{"formula": "SnGaRb", "sg": "P6_3/mmc", "xc": "the RPA on a second structure type (on r2SCAN's orbitals)", "relative energy of the half-Heusler form by the RPA [meV per atom]": 308, "absolute RPA energy difference from the half-Heusler form [meV per atom]": 308}
{"formula": "RhNiAs", "sg": "P4/nmm", "xc": "the RPA on a second structure type (on r2SCAN's orbitals)", "relative energy of the half-Heusler form by the RPA [meV per atom]": 122, "absolute RPA energy difference from the half-Heusler form [meV per atom]": 122}